Computed values

r²SCAN predicts that tetragonal Y2Co5P2 (space group P4/mmm) has an electronic DOS in a window of about ±0.2 eV centered on the Fermi energy of 0.466 states/eV per atom, a degree of spin polarisation around EF of 12.49 % and a maximum atom-resolved spin moment of 1.403 μB.
r²SCAN predicts that Sr2CoBiO6 (space group I4/m) has an electronic DOS in a window of about ±0.2 eV centered on the Fermi energy of 0.034 states/eV per atom, a degree of spin polarisation around EF of 57.04 % and a maximum atom-resolved spin moment of 3.003 μB.
GGA-PBEsol predicts that tetragonal CuSiP2 (space group I-42d) (-1.2% uniaxial strain parallel to [100]) has an electronic DOS in a window of about ±0.2 eV centered on the Fermi energy of 0.525 states/eV per atom, an energy relative to the unstrained structure of -0.123 meV atom⁻¹ and a uniaxial stress (tension positive) of 0.129 GPa.
HSE gives CeIrSn3 (space group I4mm) (on the lattice of CeIrGe3) an electronic DOS in a window of about ±0.2 eV centered on the Fermi energy of 0.231 states/eV per atom, a degree of spin polarisation around EF of -1.67 % and a maximum atom-resolved spin moment of 0.987 μB.
vdW-DF3-opt2 predicts that rhombohedral RuCuZn2 (space group R-3m) has an electronic DOS in a window of about ±0.2 eV centered on the Fermi energy of 0.547 states/eV per atom and a Fermi-surface average of vF of 4.684 10⁵ m/s.
LDA gives tetragonal MnIr3Al2 (space group P4/mmm) (remark: not the ground state) an electronic DOS in a window of about ±0.2 eV centered on the Fermi energy of 0.441 states/eV per atom, a degree of spin polarisation around EF of 82.57 %, a maximum atom-resolved spin moment of 3.380 μB, a magnetocrystalline anisotropy energy (MAE, easy axis positive) of -0.578 meV atom⁻¹, a magneto-crystalline anisotropy energy (MAE) per volume (positive values favour an easy axis) of -6.871 MJ/m³ and a M_orb for the most magnetic atomic species of 0.085 μB.
r²SCAN gives NbRu2Al (space group P4/mmm) (-1.5% biaxial strain in the (100) plane) an electronic DOS in a window of about ±0.2 eV centered on the Fermi energy of 0.285 states/eV per atom, a Fermi-surface average of vF of 4.609 10⁵ m/s, an energy relative to the unstrained structure of 10.08 meV atom⁻¹ and a half-trace of the in-plane stress tensor (compression negative) of -7.187 GPa.
r²SCAN-L gives cubic ZrPdAuIn (space group F-43m) an electronic DOS in a window of about ±0.2 eV centered on the Fermi energy of 0.449 states/eV per atom and a Fermi-surface average of vF of 5.721 10⁵ m/s.
LDA gives In2CuMnS4 (space group Amm2) an electronic DOS in a window of about ±0.2 eV centered on the Fermi energy of 0.363 states/eV per atom, a degree of spin polarisation around EF of -75.34 % and a maximum atom-resolved spin moment of 3.617 μB.
HSE predicts that Ti2Ag (space group I4/mmm) (+1.5% uniaxial strain along [100]) has an electronic DOS in a window of about ±0.2 eV centered on the Fermi energy of 0.350 states/eV per atom and a Fermi-surface average of vF of 5.434 10⁵ m/s.
r²SCAN+D3(BJ) predicts that monoclinic CuIrI6 (space group C2/m) has an electronic DOS in a window of about ±0.2 eV centered on the Fermi energy of 0.720 states/eV per atom.
optPBE-vdW gives LaCuGe (space group P-6m2) (on the lattice of UCuGe) an electronic DOS in a window of about ±0.2 eV centered on the Fermi energy of 0.542 states/eV per atom and a Fermi-surface average of vF of 3.148 10⁵ m/s.